Formula  Symmetry  Theory  Result
CsLiTiS3  Cmcm  r2SCAN meta-GGA  nearest-neighbour Ti–S distance 2.18 angstrom; nearest-neighbour Li–S distance 2.50 angstrom; nearest-neighbour Cs–S distance 3.39 angstrom
Ba-In compound BaIn11  No. 141  r2SCAN meta-GGA  density of states at the Fermi energy 0.44 per eV per atom
Zr-Fe-Pt compound Zr4FePt  No. 97  r2SCAN meta-GGA  hyperbolic spectral bandwidth Δ(ħω) 0.00 eV; mean ε2 over 800–2500 nm (interband only, no Drude term) 60
Zr3NbFe8  R3m  r2SCAN meta-GGA  free-carrier plasma frequency 3.28 eV; rms Fermi velocity ⟨v_F²⟩^(1/2) 2.99 ×10⁵ m/s; resistivity–mean free path product (ρλ) 14.5 ×10⁻¹⁶ Ω m²; minimum plasma energy ħω_p 3.05 eV; maximum plasma frequency 3.39 eV; figure of merit ρλ along the optimal transport axis 13.5 ×10⁻¹⁶ Ω m²
Ti-Au-Zn compound TiAuZn  No. 194  r2SCAN meta-GGA  formation enthalpy -0.4 eV per atom
In2Nb3S6 (indium niobium sulfide)  No. 155  r2SCAN+rVV10  mean Bader basin volume V_Bader of In 28.2 Å³; mean Bader basin volume V_Bader of Nb 13.1 Å³; mean Bader basin volume V_Bader of S 23.1 Å³
BaLaCu2Ge2 (barium lanthanum copper germanide)  No. 164  r2SCAN meta-GGA  Ba 5p orbital occupancy per atom 6.0; occupied Ba 5p band center relative to the Fermi level -13.47 eV; La 5d orbital occupancy per atom 2.0; occupied La 5d band center relative to the Fermi level -2.28 eV; La 4f orbital occupancy per atom 0.2; occupied La 4f band center relative to the Fermi level -1.30 eV
CsRbCuF6 (cesium rubidium copper fluoride)  No. 5  r2SCAN meta-GGA  saturation magnetization 0.060 T
BaCuF5 (barium copper fluoride)  No. 12  r2SCAN meta-GGA  elastic stiffness C46 -7.9 GPa
NaZn4As3  R-3m  HSE06 hybrid DFT  computed band-gap energy 0.8 eV
SbCl2F5  No. 2  r2SCAN meta-GGA  r2SCAN band gap without spin-orbit coupling 2.02 eV
Li4FeO(PO4)2  C2/m  r2SCAN+U  volume 10 Å^3/atom
Cs2TiSnO4 (cesium titanium tin oxide)  No. 59  r2SCAN meta-GGA  energy above the convex hull 59 meV/atom; crystal binding energy relative to isolated atoms 4.85 eV per atom; D_calc 4.81 g cm⁻³; spin-orbit-corrected formation energy per atom -2.260 eV per atom
La2Pd6As  C2/m  r2SCAN meta-GGA  ε2^inter(3 eV) 13; ε2^inter(5 eV) 9.8
Pd7AgGa2  I4/mmm  r2SCAN meta-GGA  ε2^inter(3 eV) 11; ε2^inter(5 eV) 5.5
RbNaPuCl6 (rubidium sodium plutonium chloride)  No. 163  r2SCAN+rVV10 shifted to the HSE06 gap  threshold energy for direct absorption of 1 per micrometer 3.04 eV; computed absorption onset energy minus bandgap 0.09 eV; threshold energy for direct absorption of 10 per micrometer 4.15 eV; absorption coefficient at 589 nm from direct transitions 0.00 per μm; limiting efficiency of a 0.5-micrometre-thick solar cell based on the direct absorption spectrum 1.8 %
Mg2Rh6N (magnesium rhodium nitride)  No. 225  r2SCAN meta-GGA  real part ε1 of the complex permittivity for 633 nm light -14; absorptive part ε2 of the complex permittivity for 633 nm light 13
Fe-Rh-Ir compound Fe2RhIr6  No. 2  r2SCAN meta-GGA  Fe 3d orbital occupancy per atom 6.5; occupied Fe 3d band center relative to the Fermi level -3.31 eV; Rh 4d orbital occupancy per atom 8.2; occupied Rh 4d band center relative to the Fermi level -3.30 eV; Ir 5d orbital occupancy per atom 7.9; occupied Ir 5d band center relative to the Fermi level -3.87 eV
Li2CrTi2S6 (lithium chromium titanium sulfide)  No. 12  r2SCAN shifted to the HSE06 gap  refractive index extrapolated to infinite wavelength 2.99; high-frequency dielectric constant 8.95; RI at 589 nm 2.76; birefringence in the long-wavelength limit 0.719; optical birefringence at 589 nm 1.062; threshold energy for direct absorption of 1 per micrometer 1.43 eV
Co2Mn3CrP6O24  No. 1  r2SCAN+U  nearest-neighbour P–O distance 1.49 angstrom; nearest-neighbour Mn–O distance 1.83 angstrom; nearest-neighbour Cr–O distance 1.93 angstrom; nearest-neighbour Co–O distance 2.05 angstrom
Gd2Pt4ZnSi3 (gadolinium platinum zinc silicide)  No. 115  r2SCAN meta-GGA  volume 18 Å^3/atom
TlAg3ZrSe4 (thallium silver zirconium selenide)  No. 215  HSE06 hybrid DFT  computed minimum direct band gap 3.09 eV; computed energy gap including spin-orbit interaction 2.46 eV; computed direct gap Eg,dir with spin-orbit coupling included 3.00 eV
MgIn6Sn5  Cmmm  r2SCAN meta-GGA  average Bader charge of Mg 1.41 e; average Bader charge of In -0.05 e; average Bader charge of Sn -0.23 e
cubic perovskite potassium magnesium fluoride  -  r2SCAN meta-GGA  average Bader charge of K 0.89 e; average Bader charge of Mg 1.79 e; average Bader charge of F -0.89 e
LaPd2Si2 (lanthanum palladium silicide)  No. 139  r2SCAN meta-GGA  smallest silicon–silicon separation d_min 2.41 angstrom; nearest-neighbour Pd–Si distance 2.50 angstrom; nearest-neighbour La–Si distance 3.27 angstrom
RbSb2Cl7  P-1  r2SCAN+rVV10  average Bader charge of Rb 0.89 e; average Bader charge of Sb 1.70 e; average Bader charge of Cl -0.61 e
Heusler SnAg2Li  No. 225  r2SCAN meta-GGA  Ag 4d PDOS at EF (states/eV/Ag atom) 0.052; Sn 5s PDOS at EF (states/eV/Sn atom) 0.050; Sn 5p PDOS at EF (states/eV/Sn atom) 0.56
Ti-Rh-Al compound Ti6Rh2Al  No. 12  r2SCAN meta-GGA  fractional change in magnetic moment per fractional change in volume 1.01; bulk modulus 139 GPa
Co2AuTe4 (cobalt gold telluride)  No. 227  r2SCAN meta-GGA  volume 23 Å^3/atom
CuSO3  No. 12  r2SCAN+rVV10  m*_DOS,h 4.1 m0; NV (300 K) 2.1e+20 cm^-3; ΔE to next VB (same spin) 0.31 eV
In3O4F  Cc  r2SCAN meta-GGA  In 5s orbital occupancy per atom 0.5; mean energy of the filled indium 5s states measured from the valence band edge -4.51 eV; In 5p orbital occupancy per atom 0.7; mean energy of the filled indium 5p states measured from the valence band edge -2.85 eV; O 2p orbital occupancy per atom 4.9; mean energy of the filled oxygen 2p states measured from the valence band edge -1.64 eV
potassium hexabromoplatinate(IV)  No. 12  r2SCAN+rVV10  nearest-neighbour Pt–Br distance 2.48 angstrom; nearest-neighbour K–Br distance 3.32 angstrom